compound & space group & method & E$_{form}$ [eV/atom] \\
\hline
As$_{4}$Ni$_{3}$PdZr$_{3}$ & No. 6 & DFT (r2SCAN) & -0.88 \\